Simulation summary

| Compound | Case | Theory | Remark | Polar displacement at the film center normalized to the bulk value (along the bulk polar direction) [%] | Magnitude of the in-plane relative cation–anion displacement in the middle of the slab [Å] | out-of-plane cation displacement relative to the anions at the slab centre (towards the positive face) [Å] |
|---|---|---|---|---|---|---|
| substrate-free ZrO₂ film with a thickness of 8 cation layers, cut parallel to the (101) plane of the polar Pca21 crystal | polar axis c, with 3 HF taken up on each face per 37 Å² cell | r2SCAN+rVV10 | not checked against measurements; it may have no barrier to the lower form; only metastable | 52 | 0.145 | 0.069 |
| substrate-free Hf₀.₅Zr₀.₅O₂ film with a thickness of 6 cation layers, cut parallel to the (100) plane of the polar Pca21 crystal | polar axis c, Hf and Zr in alternate planes, with 1 H2O taken up on each face per 26 Å² cell | r2SCAN+rVV10 | not checked against measurements | 94 | 0.271 | 0.006 |